Computed values

[HSE06 ΔSCF] heteroepitaxial Si₀.₇₅Ge₀.₂₅ on Si(001) constrained to the substrate's in-plane lattice constant, Ge atom (bonded to 4 Si at 2.39 to 2.42 Å; 3.8 Å from the defect's centre; 6.2 Å into the Si0.75Ge0.25 from the other interface) at a Ge vacancy (charge -1; spin moment 1 μB; 7.6 Å into the Si0.75Ge0.25 from the interface) in a stack (remark: atoms' shifts narrowly missed their lab check; one small model of the interface; the mean of any spin-split line): core-level Ge 2p binding-energy shift (relative to the mean line inside the Si0.75Ge0.25 without the defect) = -0.32 eV